Computed values

Q: What does one-shot HSE06 on r2SCAN+rVV10 orbitals and geometries give for a free-standing (010) film of 4 cation layers cut from polar orthorhombic (Pca21) ZrO2 (polar axis c, with 2 H2O taken up on each face per 27 Å² cell) (remark: not checked against measurements; it may have no barrier to the lower form; only metastable)?
A: The total energy referenced to the bulk monoclinic (P21/c) crystal and isolated H2O molecules at T = 0 K is 39.1 meV per cation.

Q: What does r2SCAN on r2SCAN+rVV10 geometries give for a freestanding Hf0.5Zr0.5O2 membrane with (001) faces and 4 cation layers, derived from the tetragonal P42/nmc polymorph (indexed on a 3.6 × 3.6 × 5.2 Å cell, Hf and Zr in alternate planes, with 2 H2O taken up on each face per 26 Å² cell) (remark: not checked against measurements; it may have no barrier to the lower form; only metastable)?
A: The total energy referenced to the bulk monoclinic (P21/c) crystal and isolated H2O molecules at T = 0 K is 105.1 meV per cation.

Q: What does one-shot HSE06 on r2SCAN+rVV10 orbitals and geometries give for an unsupported 8-cation-layer HfO2 (-101) slab cleaved from the monoclinic P21/c phase (with 3 H2O taken up on each face per 35 Å² cell) (remark: not checked against measurements)?
A: The total energy referenced to the bulk monoclinic (P21/c) crystal and isolated H2O molecules at T = 0 K is -50.1 meV per cation.